DFT (PBEsol) run on Ba4SbTe2Br (I4/mmm, no. 139) (remark: without LO-TO splitting) finished: highest zone-center phonon frequency = 112 cm-1